Computed values

At the r²SCAN+rVV10 level, monolayer WS2 with an adsorbed Fe_5 cluster (most stable horizontal arrangement) (remark: the flat form isn't level) shows a min. d(Fe–Fe), intracluster of 2.33 angstrom, a shortest distance to a surface S atom of 2.22 angstrom, a Bader charge transfer from the cluster to the support (positive when the cluster loses electrons) of 1.51 e, a ms of the cluster (Hirshfeld, net) of 15.9 Bohr magnetons and an E_adh (vs. isolated cluster at its as-adsorbed geometry, positive if bound) of 3.51 eV.